When a substitutional chlorine impurity (Cl_O) in an amorphous oxide of Ga and Zn in the atomic ratio 5:1 (at an O site originally bonded to Ga at 1.90 Å, Ga at 1.92 Å, Zn at 2.01 Å, Zn at 2.12 Å, Fermi level at the conduction band minimum, against ½Cl2 and ½O2) is calculated with HSE06 (relaxed in HSE06) (remark: a learned potential made the glass; not checked against measurements; one site in one model), the energy of formation for charge state +1 is 3.42 eV and the energy of formation for charge state -1 is 3.67 eV. We ran transition-state theory on r2SCAN+rVV10 on the reaction O-H* + MoCl5 → O-MoCl4* + HCl at a full inhibitor layer of trichloro(propyl)silane (bound by Si(nPr)Cl3 + H* → SiC3H7Cl2* + HCl; 2.7 per nm²), less one molecule per cell, on amorphous Al₂O₃ surface with an OH density of 7.2 nm⁻² (1.11 nm² cell, gas at 10 Pa) (remark: not checked against measurements; one patch of a glass that a learned potential made; the slab has a lower form; with estimated vibrations) and found that its log10 of the net rate per site in s⁻¹ at 250 °C, ignoring competing reactions is 1.6, its log10 of the net rate per site in s⁻¹ at 400 °C, ignoring competing reactions is 1.0 and its log10 of the net rate per site in s⁻¹ at 550 °C, ignoring competing reactions is 0.6. We ran r2SCAN on hafnium at the coincidence-lattice interface between the (111) face of Cu and the (0001) face of Ru (substituting on the most open Cu site, one solute atom per 0.72 nm², matched at 13:12 surface cells, rotated by 16.1°, Ru strained by -2.7% and -2.7%) (remark: not checked against measurements; an idealized interface, with no sites tried inside the Ru) and found that its E_seg relative to a substitutional site in bulk Cu (negative if bound) is -0.99 eV. We ran r2SCAN+rVV10 on the reaction O-H* + AlH3(NMe3) → O-AlH2(NMe3)* + H2 (AlH3(NMe3) = trihydrido(trimethylamine)aluminium) on methylated amorphous SiO2 (a model of SiOCH), with 2.8 Si-CH3 and 1.4 OH per nm² (1.45 nm² cell) (remark: not checked against measurements; one patch of a glass that a learned potential made; the slab may have a lower form) and found that its reaction energy before product desorption, relative to the separated reactants is -2.01 eV, its overall reaction energy, separated reactants to separated products is -1.98 eV and its desorption energy E_des of the gas-phase product is 0.04 eV. We ran RPBE//rev-vdW-DF2 on N(CH₃)₂* + H₂O* → HN(CH₃)₂* + OH* on Mo(110) and found that its activation energy relative to the separately adsorbed reactants is 0.36 eV. We ran HSE06 on interstitial W in 4H-SiC [P63mc] (in its lowest form at each charge) (remark: not checked against measurements) and found that its ε(+2/+1) − E_VBM at ΔV/V = -1.5% (hydrostatic) is 1.132 eV, its ε(+2/+1) − E_VBM at ΔV/V = +1.5% (hydrostatic) is 1.149 eV, its CTL (+2/+1) referenced to the valence band edge, -2% in-plane biaxial strain on (001) is 1.293 eV, its CTL (+2/+1) referenced to the valence band edge, +2% in-plane biaxial strain on (001) is 0.857 eV, its (+2/+1) charge transition level above the VBM at -1% strain under uniaxial stress along [100], most favorable defect orientation is 1.135 eV and its (+2/+1) charge transition level above the VBM at +1% strain under uniaxial stress along [100], most favorable defect orientation is 1.070 eV. We ran LAK on r2SCAN geometries on an O atom (bonded to 1 In, 1 Ga and 1 Zn; 2.50 Å from the defect) at interstitial H (charge +1; as a hydroxyl; nearest metals Ga at 2.4 Å, Zn at 2.5 Å, In at 2.9 Å, Zn at 2.9 Å and Zn at 3.0 Å) in low-density non-crystalline InGaZnO₄ (mass density 5.24 g/cm³) (remark: such values missed their lab check; a learned potential made the glass; includes a lasting rearrangement of the glass) and found that its nuclear quadrupole coupling constant C_Q of ¹⁷O is 4.55 MHz. When the reaction in water in which HF, acting with acetic acid, cleaves the Si–Ge bond of a Si(GeH₃)(OH)₂-GeH₃ cluster used to model SiGe (3 further explicit waters, etchant at 1 mol/L, its parts already together, associative path) is calculated with ωB97M-V/C-PCM//B3LYP-D4 (remark: this method missed its lab check; the change with temperature is unreliable; ωB97M-V's barriers for Ge and SiGe are far above those from measured etch rates), the decadic logarithm of the Eyring–Polanyi rate per bond in s⁻¹ at 80 °C with the pre-formed etchant complex at 1 mol dm⁻³ is 2.2. We ran r2SCAN+rVV10 on octafluorocyclobutane adsorbed on Ge(100)-(2×1), with one Cl on each dimer atom (coverage 0.78 per nm², intact) and found that its deformation energy of the surface is 0.00 eV, its E_def(adsorbate) is 0.00 eV, its interaction energy (E_int) of the distorted fragments, adsorbate and surface is -0.25 eV and its E_ads,nl (nonlocal dispersion part of the adsorption energy) is -0.20 eV. We ran transition-state theory on r2SCAN+rVV10 on (2,4-dimethylpentadienyl)(ethylcyclopentadienyl)ruthenium adsorbed on a full inhibitor layer of butylphosphonic acid (bound by BuPO3H2 → PC4H10O3* + ½ H2; 5.6 per nm²) on clean (100) surface of TiN (1.78 nm² cell, gas at 10 Pa) (remark: not checked against measurements; its electronic state is in doubt; with estimated vibrations) and found that its log10 θeq of the intact molecule at 250 °C, neglecting reactions is -11.3. When the reaction of RhCl(PF₃)₂ with Si₂H₆ to form Rh(SiH₃)(PF₃)₂ and SiH₃Cl in the gas phase is calculated with transition-state theory with Eckart tunneling on PBE0-D3(BJ)//ωB97X-D3(BJ) (remark: not checked against measurements; in ωB97M-V at 300 °C it's limited by collisions, so only an upper bound; a far lower saddle may exist; overstated, as the saddle lies below the reactants), the log10 k at 100 °C (high-pressure limit, k in cm³ molecule⁻¹ s⁻¹) is -9.5, the log10 k at 200 °C (high-pressure limit, k in cm³ molecule⁻¹ s⁻¹) is -9.5, the log10 k at 300 °C (high-pressure limit, k in cm³ molecule⁻¹ s⁻¹) is -9.4 and the log10 k at 400 °C (high-pressure limit, k in cm³ molecule⁻¹ s⁻¹) is -9.4. We ran transition-state theory on PBEsol with r2SCAN+rVV10's prefactor on a single Cu adatom at an Sn-substituted B-type step of Cu(111), with every second edge atom replaced by Sn (remark: the same calculation in r2SCAN+rVV10 missed its lab check on barriers; the adatom is metastable, as it's lower once it enters or rearranges the surface; the added element's arrangement is assumed; the prefactor is assumed, and may be tenfold off; only a scale, as the barrier is under 3 kT) and found that its step-down rate per path via exchange with a step-edge atom at 25 °C is 1.6e+11 s⁻¹, its step-down rate per path via exchange with a step-edge atom at 100 °C is 2.6e+11 s⁻¹, its step-down rate per path via exchange with a step-edge atom at 250 °C is 4.7e+11 s⁻¹ and its step-down rate per path via exchange with a step-edge atom at 400 °C is 6.5e+11 s⁻¹. We ran RPBE//rev-vdW-DF2 on an adlayer of MoCp on Si-terminated tetragonal MoSi2(112) (1.24 nm² cell) (remark: not checked against measurements; a forced packing, past saturation) and found that its adsorbate formation energy averaged over the layer, 4.8 nm⁻², with chemical potentials set by Mo(s), CH₄(g) and H₂(g) is 6.46 eV. We ran LAK on r2SCAN geometries on an O atom (bonded to 3 In and 1 Zn at 1.99 to 2.52 Å) in amorphous In-Zn oxide (In:Zn = 1:1) (defect-free, quenched sample 2) (remark: such values missed their lab check; a learned potential made the glass) and found that its nuclear quadrupole coupling constant C_Q of ¹⁷O is -2.75 MHz. We ran optB86b-vdW on r2SCAN geometries on Sn migration by the vacancy mechanism in TiAl3 [I4/mmm] (on Al's site, paired with a vacancy of Al) (remark: the same calculation in r2SCAN missed its lab check; an upper bound) and found that its diffusion activation energy at constant vacancy concentration is 0.53 eV. We ran r2SCAN+rVV10 on the etch step (*Si)2SiCl2 + H2O(g) → (*Si)SiCl2(OH) + *SiH (H2O breaking the Si-Si back bond; once the site has reacted with 1 Cl2) on Cl/Si(100)-(2×1) with Cl-Si-Si-Cl dimers (1.18 nm² cell) (remark: includes the strain of a crowded layer; so low a frequency is only rough) and found that its TS imag. freq. (lower limit) is 77 cm^-1.